Calculated properties

- ZrNI (space group I-4m2): derived from perturbation theory for the dielectric response (r2SCAN) largest principal refractive index 2.53, maximum principal value of the zirconium Born effective charge tensor 6.99 e